First-principles data

formula & symmetry & method & remark & volume per atom [A^3/atom] \\
\hline
cubic MgLaYAl & F4̄3m & DFT (PBEsol) & - & 26.0 \\
NaTlFe2Se4 & C2 & r2SCAN meta-GGA & doubtful: it relaxed to a cell whose proportions differ from the given one's by over 8% & 26.4 \\